First-principles data

Pt5CdP (P4/mmm) by PET-OMat-S (machine-learned potential) => softest optical mode frequency at q = 0 (negative if unstable) 48.13 cm^-1
IrCu (R-3m) by HSE06 hybrid DFT => softest optical mode frequency at q = 0 (negative if unstable) 117.0 cm^-1
GaAlPN (Pmm2) by DFT (PBEsol) => softest optical mode frequency at q = 0 (negative if unstable) 150.8 cm^-1
TiIr2 (Cmmm) by DFT (PBEsol) => softest optical mode frequency at q = 0 (negative if unstable) 92.85 cm^-1, electron-phonon mass enhancement parameter λ 0.346, electron MFP at room temperature 7.388 nm
Mn3Si (Pm-3n), in the unit cell of Mo3Si by r2SCAN meta-GGA (remark: doubtful) => softest optical mode frequency at q = 0 (negative if unstable) 84.86 cm^-1
Ni5Ag (P4/mmm), on the lattice of Ni5Cu by MACE-MPA-0 (machine-learned potential) => softest optical mode frequency at q = 0 (negative if unstable) 96.05 cm^-1
TaNi (P4/nmm), +1.5% isotropic strain within the (001) plane by DFT (PBEsol) => softest optical mode frequency at q = 0 (negative if unstable) 138.5 cm^-1
Ca2Sc2O5 (C2/m) by MACE-MPA-0 (machine-learned potential) => softest optical mode frequency at q = 0 (negative if unstable) 141.8 cm^-1
ZnIn2GeO6 (R-3) by r2SCAN meta-GGA => softest optical mode frequency at q = 0 (negative if unstable) 113.6 cm^-1, direction-averaged lattice contribution to the thermal conductivity at room temperature 3.826 W/m-K, lattice thermal conductivity κ_⊥ (normal to c) at room temperature 3.938 W/m-K, orientation-averaged phonon thermal conductivity at room temperature for isotopically pure material 3.837 W/m-K
PbSi4C4Sn (P3m1) by HSE06 hybrid DFT => softest optical mode frequency at q = 0 (negative if unstable) 25.79 cm^-1
AuAl (P-6m2) by PET-OMat-S (machine-learned potential) => softest optical mode frequency at q = 0 (negative if unstable) 169.3 cm^-1
NaK3ZrSe4 (P-43m) by WC => softest optical mode frequency at q = 0 (negative if unstable) -45.04 cm^-1